{"compound": "rhombohedral Al₂Cu₃Pt₃", "space_group": "No. 166", "method": "GGA-PBEsol", "ρ_calc [g/cc]": 12.89, "average nearest-neighbor distance [Å]": 2.528, "unit-cell parameter a [Å]": 4.154, "cell parameter along the c axis [Å]": 21.46, "mean bond length between the Pt site and its 14 nearest neighbours [Å]": 2.757}
{"compound": "tetragonal NaAgO", "space_group": "No. 123", "method": "GGA-PBEsol", "remark": "doubtful", "D(E) averaged from about 0.4 eV below to about 0.4 eV above EF [states/eV per atom]": 0.102}
{"compound": "rhombohedral GaIn₄P₂Sb₃", "space_group": "No. 160", "method": "PET-OMat-S (machine-learned potential)", "cell volume per atom [A^3/atom]": 31.0}
{"compound": "orthorhombic Ni₂CoFe", "space_group": "No. 25", "method": "GGA-PBE", "unit-cell parameter a [Å]": 3.541, "b lattice parameter [Å]": 3.547, "cell parameter along the c axis [Å]": 7.084, "ρ_calc [g/cc]": 8.666, "average nearest-neighbor distance [Å]": 2.492}
{"compound": "rhombohedral GaInSeTe", "space_group": "No. 160", "system": "(0001) biaxial strain, ε = +1.2%", "method": "PET-OMat-S+D3(BJ) (machine-learned potential)", "lowest zone-centre optic mode frequency (negative when imaginary) [cm⁻¹]": 39.80}
{"compound": "W", "space_group": "Im-3m", "system": "-1% biaxial strain in the (001) plane", "method": "GGA-PBEsol", "D(E) averaged from about 0.2 eV below to about 0.2 eV above EF [states/eV per atom]": 0.458, "average electron speed at the Fermi level [10⁵ m/s]": 8.247, "⟨σ∥⟩ (tension positive) [GPa]": -5.700}
{"compound": "ZnSnSb2", "space_group": "I-42d", "method": "r²SCAN", "cell volume per atom [A^3/atom]": 31.6}
{"compound": "monoclinic SnMoSe₄", "space_group": "No. 10", "method": "rev-vdW-DF2", "ρ_calc [g/cc]": 6.249, "average nearest-neighbor distance [Å]": 2.581, "unit-cell parameter a [Å]": 5.738, "b lattice parameter [Å]": 3.562, "cell parameter along the c axis [Å]": 6.906, "conventional unit-cell parameter β [°]": 92.91}
{"compound": "trigonal NiPdGe", "space_group": "No. 156", "system": "(0001) biaxial strain, ε = +0.8%", "method": "GGA-PBEsol", "remark": "doubtful: it relaxed to a cell whose proportions differ from the given one's by over 8%", "D(E) averaged from about 0.2 eV below to about 0.2 eV above EF [states/eV per atom]": 0.568, "strain energy [meV per atom]": 0.636, "⟨σ∥⟩ (tension positive) [GPa]": 1.278}
{"compound": "graphite (C)", "space_group": "No. 194", "system": "(0001)-plane biaxial strain: +3%, cell clamped out of plane", "method": "r2SCAN+rVV10", "average nearest-neighbor distance [Å]": 1.460, "shortest C–neighbor distance in the first coordination shell [Å]": 1.460, "first-shell C bond distance (max.) [Å]": 1.460}
{"compound": "orthorhombic Si₂CO₆", "space_group": "No. 21", "system": "pressurized to 5 GPa", "method": "GGA-PBEsol", "remark": "doubtful", "directional harmonic mean hole mass ⟨1/mh*⟩⁻¹ [m₀]": 2.250}
{"compound": "θ-TaN", "space_group": "P-6m2", "system": "+2.4% uniaxial strain along [0001]", "method": "GGA-PBEsol", "remark": "without LO-TO splitting", "ω_max(Γ) [cm⁻¹]": 516}
{"compound": "YGaN2", "space_group": "P3m1", "method": "GGA-PBEsol", "ρ_calc [g/cc]": 6.541, "average nearest-neighbor distance [Å]": 2.256, "unit-cell parameter a [Å]": 3.262, "cell parameter along the c axis [Å]": 15.42, "mean bond length between the Ga site and its 6 nearest neighbours [Å]": 2.215}
{"compound": "RuNiGe2", "space_group": "Pmc21", "method": "r²SCAN", "first-shell Ni bond distance (max.) [Å]": 2.482}
{"compound": "tetragonal TiAl₂CaO₆", "space_group": "No. 121", "method": "SevenNet-l3i5 (machine-learned potential)", "cell volume per atom [A^3/atom]": 9.7}
{"compound": "xanthoconite (Ag₃AsS₃)", "system": "uniaxially strained by -1% along [001]", "method": "r²SCAN", "effective mass of electrons [m₀]": 0.97}
{"compound": "NaPbI3", "space_group": "Pm-3m", "method": "BLYP", "calculated direct band gap [eV]": 1.658}
{"compound": "CaSn3Se2S2", "space_group": "P4/mmm", "system": "-1% biaxial strain in the (001) plane", "method": "GGA-PBEsol", "unit-cell parameter a [Å]": 5.775, "cell parameter along the c axis [Å]": 5.852, "ρ_calc [g/cc]": 5.261, "average nearest-neighbor distance [Å]": 2.887, "shortest Ca–neighbor distance in the first coordination shell [Å]": 2.887, "first-shell Ca bond distance (max.) [Å]": 2.926}
{"compound": "trigonal NbTi₂N₃", "space_group": "No. 164", "method": "GGA-PBE", "D(E) averaged from about 0.2 eV below to about 0.2 eV above EF [states/eV per atom]": 0.441}
{"compound": "rhombohedral PbSiAs₂", "space_group": "No. 160", "method": "MACE-MPA-0+D3(BJ) (machine-learned potential)", "remark": "without LO-TO splitting", "ω_max(Γ) [cm⁻¹]": 374}
{"compound": "orthorhombic AlNi₂As", "space_group": "No. 31", "method": "LDA", "E_form [eV/atom]": -0.47}
{"compound": "trigonal ZnHgCdTe₃", "space_group": "No. 156", "method": "PBE+D3(BJ)", "calculated direct band gap [eV]": 0.268}
{"compound": "GaAlAs2", "space_group": "Cm", "system": "Cm order", "method": "GGA-PBEsol", "remark": "doubtful: it includes the strain energy of another functional's geometry", "ΔE vs. P1 order [meV per atom]": -0.838}
{"compound": "hexagonal Hf₂MoC₃", "space_group": "No. 186", "method": "GGA-PBEsol", "D(E) averaged from about 0.4 eV below to about 0.4 eV above EF [states/eV per atom]": 0.657}